{"formula": "S4 Se1 Sn4 Te3", "sg": "P3m1, No. 156", "case": "-1% biaxial strain in the (0001) plane", "xc": "rev-vdW-DF2", "density of states within about 0.4 eV of the Fermi level [states/eV per atom]": 0.397, "energy relative to the unstrained cell [meV/atom]": 1.853, "mean in-plane stress, positive in tension [GPa]": -1.050}
{"formula": "Ni3 Si2 Zr1", "sg": "C2/m, No. 12", "xc": "HISS", "density of states within about 0.4 eV of the Fermi level [states/eV per atom]": 0.365}